Calculated properties

[r²SCAN] ordered Ga0.125Al0.875N in Cm, Mo_i, an ordered alloy (remark: the guest may have taken a host atom's site): Bader charge of the Mo atom (defect charge +5) = 2.08 e
[r²SCAN] rhombohedral YOF in R-3m, Mo on Y's site: Bader charge of the Mo atom (defect charge +3) = 2.88 e, Bader charge of the Mo atom (defect charge +2) = 2.59 e, Bader charge of the Mo atom (defect charge +1) = 2.25 e, Bader charge of the Mo atom (defect charge 0) = 1.92 e, Bader charge of the Mo atom (defect charge -1) = 1.39 e, Bader charge of the Mo atom (defect charge -2) = 0.93 e
[r²SCAN] rutile (titanium(IV) oxide), Mo_Ti: Bader charge of the Mo atom (defect charge +2) = 2.94 e, Bader charge of the Mo atom (defect charge +1) = 2.67 e, Bader charge of the Mo atom (defect charge 0) = 2.42 e, Bader charge of the Mo atom (defect charge -1) = 2.21 e
[r²SCAN] sinoite (disilicon dinitride oxide), Mo_Si (remark: this charge state isn't settled): Bader charge of the Mo atom (defect charge -1) = 1.71 e
[r²SCAN] cubic BAs in F-43m, Mo on B's site: Bader charge of the Mo atom (defect charge +1) = 0.76 e, Bader charge of the Mo atom (defect charge 0) = 0.59 e, Bader charge of the Mo atom (defect charge -1) = 0.44 e
[r²SCAN] zinc-blende GaP in F-43m, interstitial Mo: Bader charge of the Mo atom (defect charge +2) = 0.79 e, Bader charge of the Mo atom (defect charge +1) = 0.62 e, Bader charge of the Mo atom (defect charge 0) = 0.46 e
[r²SCAN] rutile SnO2 in P42/mnm, Mo on Sn's site: Bader charge of the Mo atom (defect charge +2) = 2.94 e, Bader charge of the Mo atom (defect charge +1) = 2.68 e
[r²SCAN] t-zirconium(IV) oxide, Mo_Zr: Bader charge of the Mo atom (defect charge +2) = 2.85 e, Bader charge of the Mo atom (defect charge +1) = 2.59 e, Bader charge of the Mo atom (defect charge 0) = 2.31 e, Bader charge of the Mo atom (defect charge -1) = 1.89 e
[r²SCAN] ordered In0.125Al0.875N in Cm, Mo_i, an ordered alloy: Bader charge of the Mo atom (defect charge +3) = 1.33 e, Bader charge of the Mo atom (defect charge +2) = 0.84 e, Bader charge of the Mo atom (defect charge +1) = 0.31 e, Bader charge of the Mo atom (defect charge 0) = -0.12 e
[r²SCAN] m-hafnium(IV) oxide, Mo_i: Bader charge of the Mo atom (defect charge +6) = 2.69 e, Bader charge of the Mo atom (defect charge +5) = 2.43 e, Bader charge of the Mo atom (defect charge +3) = 1.82 e, Bader charge of the Mo atom (defect charge +2) = 1.44 e, Bader charge of the Mo atom (defect charge +1) = 1.10 e, Bader charge of the Mo atom (defect charge 0) = 0.76 e
[r2SCAN+rVV10] zinc-blende InAs in F-43m, interstitial Mo: Bader charge of the Mo atom (defect charge +3) = 0.75 e, Bader charge of the Mo atom (defect charge +2) = 0.64 e, Bader charge of the Mo atom (defect charge +1) = 0.50 e
[r2SCAN+rVV10] cubic zinc telluride, Mo_i (remark: this charge state isn't settled): Bader charge of the Mo atom (defect charge +2) = 0.72 e